## KCrO₂(112̄0) surface (P6₃/mmc), 7.6 Å thick film
HSEsol results
remark: not the ground state
IP: 2.77 eV

## In₃AsSb₂ (P1), germanium incorporated on the indium sublattice (GeIn) (next to 3 As, 2 In and 1 Sb), 1 out of 18
r2SCAN results
remark: doubtful: it includes the strain energy of another functional's geometry
substitutional energy: 0.70 eV

## MgAl₂Se₄ (R3̄m), 2D sheet, 1-layer slab
rVV10 results
energy of cleavage: 0.30 J/m^2

## Ba₆PtAs₂ (P1̄), cobalt incorporated on the platinum sublattice (CoPt), 1 out of 4
HSE06 results
substitutional energy: 4.08 eV